First-principles data

Formula; System; Theory; Remark; Result
amorphous In-Zn-O with In:Zn = 1:2; "O atom (bonded to 2 In and 2 Zn; 3.27 Å from the defect) at an O vacancy (charge 0; the missing O was bonded to 2 In and 2 Zn; nearest metals In at 2.0 Å, Zn at 2.0 Å, Zn at 2.1 Å, In at 2.4 Å and Zn at 3.4 Å)"; r2SCAN; "such values missed their lab check; a learned potential made the glass; it may ionize in a larger cell; the sign means little, as η is near 1"; "NQCC C_Q for ¹⁷O -1.18 MHz; quadrupolar asymmetry parameter ηQ 0.94"
a-InGaZnO4 at a low density of 5.53 g/cm³; "O atom (bonded to 1 Ga and 3 Zn; 2.89 Å from the defect) at an O vacancy holding one H (charge -1; as H on metal; the missing O was bonded to 1 In, 1 Ga and 1 Zn; nearest metals Zn at 1.8 Å, In at 2.4 Å, Ga at 2.8 Å, In at 2.9 Å and Zn at 3.0 Å)"; LAK on r2SCAN geometries; "such values missed their lab check; a learned potential made the glass; metals trap two of the electrons, and in HSE06 such forms are almost never as stable as charge +1; includes a lasting rearrangement of the glass; the sign means little, as η is near 1"; NQCC C_Q for ¹⁷O -1.89 MHz
amorphous In-Zn-O with In:Zn = 5:1; O atom (bonded to 3 In and 1 Zn at 2.03 to 2.18 Å), pristine structure from quench run 2; r2SCAN with semicore states; "such values missed their lab check; a learned potential made the glass"; NQCC C_Q for ¹⁷O -1.43 MHz
amorphous In-Zn-O with In:Zn = 1:5; "O atom (bonded to 1 In and 3 Zn; 3.01 Å from the defect) at an O vacancy holding one H (charge -1; as H on metal; the missing O was bonded to 4 Zn; nearest metals Zn at 1.8 Å, Zn at 1.9 Å, Zn at 2.2 Å, Zn at 2.8 Å and Zn at 3.4 Å)"; HSE06 on r2SCAN geometries; "such values missed their lab check; a learned potential made the glass; it may ionize in a larger cell; metals trap two of the electrons, and in HSE06 such forms are almost never as stable as charge +1"; NQCC C_Q for ¹⁷O -1.93 MHz
amorphous Ga-Zn-O with Ga:Zn = 2:1; "O atom (neighbours Ga at 1.84 Å (which has 4 O), Ga at 1.87 Å (5 O), Zn at 2.08 Å (4 O), Zn at 2.17 Å (5 O); 2.47 Å from the defect) at an O vacancy (charge +2; the missing O was bonded to 3 Ga; nearest metals Ga at 2.4 Å, Ga at 2.5 Å, Ga at 2.6 Å, Ga at 2.8 Å and Zn at 3.0 Å)"; r2SCAN; "such values missed their lab check; a learned potential made the glass; includes a lasting rearrangement of the glass"; "NQCC C_Q for ¹⁷O 3.19 MHz; quadrupolar asymmetry parameter ηQ 0.27"
amorphous In-Ga-Zn oxide (In:Ga:Zn = 3:1:2); O atom (bonded to 1 In, 1 Ga and 1 Zn at 1.89 to 2.10 Å) (the higher in coupling of 2 such), defect-free, quenched sample 5; HSE06 on r2SCAN geometries; "such values missed their lab check; a learned potential made the glass"; NQCC C_Q for ¹⁷O 4.98 MHz
amorphous In-Ga-Zn oxide (In:Ga:Zn = 4:1:1); "O atom (bonded to 4 In; 3.49 Å from the defect) at interstitial H (charge -1; as H on metal; nearest metals In at 1.8 Å, In at 2.0 Å, In at 2.9 Å, In at 3.0 Å and Ga at 3.0 Å)"; HSE06 on r2SCAN geometries; "such values missed their lab check; a learned potential made the glass; usually not the lowest form at this charge"; NQCC C_Q for ¹⁷O -2.80 MHz
amorphous In2O3 (a-In2O3); O atom (bonded to 4 In at 2.12 to 2.25 Å), pristine structure from quench run 1; r2SCAN; "such values missed their lab check; a learned potential made the glass"; "NQCC C_Q for ¹⁷O -2.46 MHz; quadrupolar asymmetry parameter ηQ 0.21"